First-principles data

r2SCAN run on BiIO2Ra (space group Cmcm) finished: mh* (harmonic average over directions) = 2.838 m_e, GH = 16.95 GPa, E_VRH = 43.76 GPa, Hill-averaged Poisson ratio = 0.291, polycrystalline longitudinal sound velocity = 2.808 km/s
r2SCAN+D3(BJ) run on Bi2S2Sb4Te7 (space group P3m1), neutral vacant Sb site (site 3 of 4), 45-atom supercell finished: average displacement of first-nearest-neighbor atoms away from the defect site = 0.469 Å, largest displacement magnitude among host-lattice atoms = 0.486 Å
HSE12s run on AgInSn (11-20) (space group R3m), 5.0 Å thick film finished: E_vac − EF = 4.03 eV
PBEsol+DMFT run on Co4FePd5 (space group Pmmm) finished: largest screened d-shell local moment in the paramagnetic phase = 2.789 μB, highest instantaneous on-site magnetic moment of the d electrons = 2.938 μB
PBEsol+U run on GeO6Ti2 (1 1 0) (space group C2/c), 7.7 Å thick film (remark: doubtful: it includes the strain energy of another functional's geometry) finished: surface energy per unit area = 0.20 J m-2
PBEsol run on Co2CuNbTi (space group Pmc21) finished: compression modulus = 191 GPa
r2SCAN run on MoRh2 (space group Pnma) finished: cell length a = 4.752 Å, unit cell dimension b = 4.340 Å, c-axis length = 8.262 Å, theoretical density = 11.76 g cm⁻³, mean nearest-neighbour distance = 2.665 Å, minimum atomic pair distance r_min = 2.659 Å
BEEF-vdW run on B4Ir4RhY2 (space group Fmmm), Ni at the Ir position (site 1 of 2), 1-in-12 replacement (remark: doubtful: it includes the strain energy of another functional's geometry) finished: substitutional energy = 0.80 eV
r2SCAN+SOC run on PtTi4Zn (1 1 0) (space group P4/mmm), 8.8 Å thick film finished: E_vac − EF = 4.23 eV
MVS run on Pd8SbTe2, (100) surface slab, around 7 Å in thickness, indices relative to the ordered structure's axes, outermost Te exchanged for Se finished: E_vac − EF = 4.74 eV
r2SCAN run on NdPtIn (space group P-62m) finished: magnetization M = 1.15 μ_B/atom
rVV10 run on InSbSe5Sn2 (space group Cmc21) finished: mh* (harmonic average over directions) = 0.401 m_e
HSE06 run on CaGeIr2Ti (1 0 0) (space group I-4m2), 6.0 Å thick film finished: computed bandgap energy = 0.00 eV
PBEsol run on LaN4Na2Tc (space group C2) finished: optical absorption threshold at 10 per micron = 1.935 eV, reflectivity at 589 nm = 31.60 %, real part of the complex refractive index at 589 nm = 3.387, Im(ñ) at 589 nm = 0.750, real part of the complex refractive index at 193 nm = 1.714, Im(ñ) at 193 nm = 1.812
r2SCAN run on Zr3RuFe2 (space group P4/mmm), neutral Zr vacancy (14-fold site), 24-atom cell finished: mean density of states in a window of roughly ±0.4 eV centred on EF = 0.760 states/eV per atom, near-EF spin polarization = -30.79 %, M_tot per cell = 9.369 μB, largest on-site spin moment = 2.422 μB
PBEsol run on CaPb3 (space group Pm-3m), neutral vacant Ca site, supercell size: 32 atoms, chemical potential limit: Ca-rich finished: formation energy = 2.04 eV
r2SCAN run on Mo2N3Ta (10-10) (space group P-31m), 4.3 Å thick film finished: surface energy per unit area = 2.78 J m-2
SevenNet-l3i5 (machine-learned potential) run on V4GaC2 (space group Cmcm), Cd substituting for Ga, 1 in 6 finished: substitutional energy = 1.78 eV
HSE06 run on Pb2SSe2Sn2Te (space group Amm2) finished: computed bandgap energy = 0.67 eV
MGGAC run on Ti2Pt9Ge (space group P4/mmm), neutral Pt vacancy (site 1 of 4), 24-atom cell (remark: doubtful: the average over energy may be far from the value at the Fermi level itself, and can even change the other way) finished: mean density of states in a window of roughly ±0.4 eV centred on EF = 0.458 states/eV per atom
SOGGA run on Al2GeMg3O8 (space group Cm), neutral vacant O site (site 3 of 8), 28-atom supercell, elemental reference states finished: formation energy = 3.60 eV
PBEsol run on RhRu4Ti5 (space group P4/mmm) (remark: without LO-TO splitting) finished: ω_max(Γ) = 361 1/cm
HSE06 run on Mg3RuSc4 (1 1 0) (space group P4/mmm), 11.4 Å thick film finished: E_vac − EF = 3.45 eV
r2SCAN+SOC run on GaPt12Sn3 (space group P4/mmm) finished: mean density of states in a window of roughly ±0.4 eV centred on EF = 0.368 states/eV per atom
HSE06 run on La2MnNiO6 (space group P21/c) finished: volume = 11.6 Å³/atom
r2SCAN run on Cd3S2Te (space group C2/c) finished: theoretical density = 6.355 g cm⁻³, mean nearest-neighbour distance = 2.723 Å, cell length a = 6.969 Å, unit cell dimension b = 12.13 Å, c-axis length = 6.919 Å, interaxial angle β in the conventional cell = 109.1 deg
r2SCAN+D3(BJ) run on Cu2Ti (space group P63/mmc) finished: mean density of states in a window of roughly ±0.4 eV centred on EF = 0.747 states/eV per atom, near-EF spin polarization = 18.40 %, largest on-site spin moment = 1.277 μB
PET-OMat-S+D3(BJ) (machine-learned potential) run on Br2I2Zr (space group C2/c) finished: GH = 7.21 GPa, E_VRH = 17.89 GPa, Hill-averaged Poisson ratio = 0.240
rev-vdW-DF2 run on BaGa3Al (space group I4mm), (100) surface, 13.6 Å film (remark: doubtful: it includes the strain energy of another functional's geometry) finished: surface energy per unit area = 0.82 J m-2
SG4 run on Hg4MgSTe4 (1 0 0) (space group I-4m2), 6.8 Å thick film finished: computed bandgap energy = 0.71 eV
MACE-MPA-0 (machine-learned potential) run on Mo3ReS4Se4 (space group Pmm2), neutral Se antisite on the Mo site (site 3 of 3), 24-atom supercell, elemental reference states (remark: doubtful: it includes the strain energy of another functional's geometry) finished: formation energy = 5.13 eV
r2SCAN+D3(BJ) run on NbS12Se4TaW6 (space group Imm2) finished: average distance between Ta and its 6 nearest neighbours = 2.546 Å